Simulation summary

Hf3Sc2YC3N3 (Cm, #8) by TM (remark: doubtful: it includes the strain energy of another functional's geometry) → excess enthalpy over a mechanical mixture of C2/m YSc2Hf3N6 and C2/m YSc2Hf3C6 -101.6 meV per atom